First-principles data

PET-OMat-S (machine-learned potential) predicts that Bi1 O3 Ti1 (Pm$\bar{3}$m, no. 221) has an aggregate compressional wave velocity V$_P$ of 5.618 km/s, a S-wave velocity of the polycrystalline material of 2.667 km/s and a Debye temperature from elastic constants of 385.2 K.